Q: What does r2SCAN give for CuAu-ordered Ga0.5Al0.5N (under an applied pressure of 2.5 GPa)?
A: The atomic volume is 11 Å^3/atom.